First-principles data

With RPBE//r2SCAN+rVV10, we obtain for the reaction GaCl3* + en(g) → GaCl3(en)* (en = ethylenediamine) at a top Ga atom (originally bonded to 3 O) on clean β-Ga₂O₃(010) (1.37 nm² surface cell) (remark: not checked against measurements; a state may be metastable; the surface is metastable, as it has a lower form) a ligand uptake energy (negative = exothermic) of -0.73 eV.

Calculations on the reaction Zr* + F* + CH3OH(g) → Zr(OCH3)* + HF(g) at a top Zr atom (originally bonded to 6 F) on amorphous ZrF4 (1.39 nm² cell) with ωB97M-V//r2SCAN+rVV10 (remark: not checked against measurements; one site of one small amorphous model) yield a ligand uptake energy (negative = exothermic) of 0.02 eV.

With RPBE//r2SCAN+rVV10, we obtain for the reaction La(CH3CN)* + CH3CN(g) → La(CH3CN)2* at a top La atom (originally bonded to 9 F) on LaF3(0001) (1.33 nm² cell) (remark: not checked against measurements; a state may be metastable) a ligand uptake energy (negative = exothermic) of 0.67 eV.

With HSE06-D3(BJ)//r2SCAN+rVV10, we obtain for the reaction Al(CH3COO)2* + F* + CH3COOH(g) → Al(CH3COO)3* + HF(g) at a top Al atom (originally bonded to 6 F) on α-AlF₃(01-12) at the hexacoordinated surface site (1.92 nm² surface cell) (remark: not checked against measurements; a state may be metastable) a ligand uptake energy (negative = exothermic) of 0.21 eV.

With RPBE//r2SCAN+rVV10, we obtain for the reaction Y* + TMEDA(g) → Y(TMEDA)* (TMEDA = tetramethylethylenediamine) at a top Y atom (originally bonded to 3 O and 3 F) on fluorinated bixbyite Y₂O₃(111) with 3.1 F/nm² (1.94 nm² surface cell) (remark: not checked against measurements) a ligand uptake energy (negative = exothermic) of 0.59 eV.

With RPBE//r2SCAN+rVV10, we obtain for the reaction Mg(C2H5)* + F* + C2H6(g) → Mg(C2H5)2* + HF(g) at a top Mg atom (originally bonded to 5 F) on MgF₂(110) facet (1.58 nm² surface cell) (remark: not checked against measurements) a ligand uptake energy (negative = exothermic) of 4.19 eV.

With rev-vdW-DF2//r2SCAN+rVV10, we obtain for the reaction Zr(C2H5)3* + F* + Zn(C2H5)2(g) → Zr(C2H5)4* + ZnF(C2H5)(g) at a top Zr atom (originally bonded to 6 F) on β-ZrF₄ (-111) surface (1.80 nm² surface cell) (remark: not checked against measurements) a ligand uptake energy (negative = exothermic) of 1.43 eV.

With rev-vdW-DF2//r2SCAN+rVV10, we obtain for the reaction Sn(tfac)3* + F* + Htfac(g) → Sn(tfac)4* + HF(g) (tfac = trifluoroacetylacetonate) at a top Sn atom (originally bonded to 5 O and 1 F) on fluorinated rutile SnO2(110), with 9.3 F per nm² (1.29 nm² cell) (remark: not checked against measurements; a state may be metastable; crowded by its periodic images; sensitive to the slab's thickness; the last uptake includes an O atom's return to its site) a ligand uptake energy (negative = exothermic) of 0.98 eV.

With ωB97M-V//r2SCAN+rVV10, we obtain for the reaction Cd* + F* + Hacac(g) → Cd(acac)* + HF(g) at a top Cd atom (originally bonded to 7 F) on CdF₂(111) facet (1.50 nm² surface cell) (remark: not checked against measurements) a ligand uptake energy (negative = exothermic) of -0.07 eV.

With RPBE//r2SCAN+rVV10, we obtain for the reaction CaI* + F* + SiI4(g) → CaI2* + SiFI3(g) at a top Ca atom (originally bonded to 7 F) on CaF₂(111) facet (1.52 nm² surface cell) (remark: not checked against measurements; a state may be metastable) a ligand uptake energy (negative = exothermic) of -0.16 eV.

Calculations on the reaction In* + iPrOH(g) → In(OiPr)* + H* (on O) at a top In atom (originally bonded to 5 O) on bare bixbyite In2O3(111) (1.78 nm² cell) with HSE06-D3(BJ)//r2SCAN+rVV10 (remark: not checked against measurements; a state may be metastable) yield a ligand uptake energy (negative = exothermic) of -1.65 eV.

Calculations on the reaction MgCl2(THF)* + THF(g) → MgCl2(THF)2* at a top Mg atom (originally bonded to 5 O) on bare MgO(100) (1.41 nm² cell) with rev-vdW-DF2//r2SCAN+rVV10 (remark: not checked against measurements; a state may be metastable) yield a ligand uptake energy (negative = exothermic) of -0.22 eV.

With RPBE//r2SCAN+rVV10, we obtain for the reaction Pb(acac)* + F* + Sn(acac)2(g) → Pb(acac)2* + SnF(acac)(g) at a top Pb atom (originally bonded to 7 F) on β-PbF₂ (111) surface (1.35 nm² surface cell) (remark: not checked against measurements; a state may be metastable; may include a rearrangement of the surface) a ligand uptake energy (negative = exothermic) of -0.15 eV.

With HSE06-D3(BJ)//r2SCAN+rVV10, we obtain for the reaction Ti(NMe2)2* + F* + HNMe2(g) → Ti(NMe2)3* + HF(g) at a top Ti atom (originally bonded to 4 O and 2 F) on fluorinated anatase TiO2(101), with 10.3 F per nm² (1.16 nm² cell) (remark: not checked against measurements; a state may be metastable) a ligand uptake energy (negative = exothermic) of 1.92 eV.

Calculations on the reaction Ga* + F* + Zn(C2H5)2(g) → Ga(C2H5)* + ZnF(C2H5)(g) at a top Ga atom (originally bonded to 3 N and 3 F) on GaN(0001) with 75 % F coverage relative to top-layer Ga (1.40 nm² surface cell) with r2SCAN+rVV10 (remark: not checked against measurements; the polar slab has an unscreened field) yield a ligand uptake energy (negative = exothermic) of -0.50 eV.